Simulation summary

C5H9CdClN2S3 (001) [No. 2], H (out of CH2) termination above H (out of CH), C (out of CH), CH (out of CH2) and 2 H; r²SCAN+rVV10; tensile surface stress averaged over directions 0.0 N/m
CaFe3O5 (130) [No. 63], CaO termination above 2 O; r²SCAN+U; tensile surface stress averaged over directions 2.5 N/m
C11H18CdO10 (101) [No. 2], H (out of CdC11H5O5) termination above a half-occupied layer of H, O, 2 H, 2 H, a half-occupied layer of H, 2 O, CdC11H4O5 (out of CdC11H5O5) and 3 H; r²SCAN+rVV10; tensile surface stress averaged over directions 0.1 N/m
BaNiZrS3 [Cmcm], (100) surface, ending in BaNiZrS3 over BaNiZrS3; r2SCAN; tensile surface stress averaged over directions 0.8 N/m
LaNiP (10-10) [No. 194], Ni (out of NiP) termination above P (out of NiP) and 2 La; r2SCAN; tensile surface stress averaged over directions 0.0 N/m
CuMn2O4 [I41/amd], (001) surface, ending in half a plane of Cu over 2 O; r2SCAN; tensile surface stress averaged over directions 3.2 N/m
Mg5Zn2 (100) [No. 15], Mg termination above MgZn; r2SCAN; tensile surface stress averaged over directions 1.1 N/m
NdRh2P2 (101) [No. 129], P termination above Rh; r2SCAN; tensile surface stress averaged over directions 1.2 N/m